Simulation summary

Calculations on a free-standing (100) film of 8 cation layers cut from tetragonal (P42/nmc) HfO2 (indexed on a 3.6 × 3.6 × 5.2 Å cell, with 3 × (O added as a peroxide) on each face per 37 Å² cell) with r2SCAN+rVV10 (remark: not checked against measurements; it may have no barrier to the lower form; rough, as the bare film leaves this phase; only metastable) yield an oxygen adsorption energy E_ads per adatom in the peroxo configuration, with respect to the clean film and O₂ (exothermic if negative) of 0.608 eV.